| compound | space group | system | theory | remark | result |
|---|---|---|---|---|---|
| monoclinic ZnGaInO4 | P2/m | V_Zn-H_i associate, ordered cations, spin moment of 1 μB in the +2 charge state and 0 μB in the +1 charge state | DD-r²SCAN | such values missed their lab check | emission width at 0 K (electron capture at charge +2) 0.52 eV |
| decomposition of chemisorbed or physisorbed CH2CHCC to surface-bound CHCHCC and H on Al/Co-terminated CoAl(110) | - | - | rev-vdW-DF2 | not checked against measurements | reaction energy (each species adsorbed separately) -0.42 eV |
| bare W(110) | - | bis(ethylcyclopentadienyl)ruthenium adsorbed on a full inhibitor layer of pyridine (bound by pyridine → C5H4N* + ½ H2; 4.7 per nm²), less one molecule per cell,, 1.48 nm² cell | transition-state theory on optB88-vdW//r²SCAN+rVV10 | not checked against measurements; with estimated vibrations | Arrhenius activation energy of molecular desorption (250 °C) 1.05 eV; log10 of the rate constant of molecular desorption in s⁻¹ (150 °C) 5.7; log10 of the rate constant of molecular desorption in s⁻¹ (250 °C) 8.1; log10 of the rate constant of molecular desorption in s⁻¹ (350 °C) 9.7 |
| pristine Mo(110) | - | C atom (in C8H10O2Ru; bonded to 2 H, C and Ru; one of 2 alike) of reacted tricarbonyl(2,3-dimethylbutadiene)ruthenium (split into C8H10O2Ru (on Mo) and CO (on Mo)), adsorbate coverage of 0.89 per nm² | PBEsol ΔSCF on r²SCAN+rVV10 geometries | its lab check passed, but had no case like this; other products may be lower | core-level C 1s binding energy (from the Fermi level, calibrated to one measured line) 283.78 eV |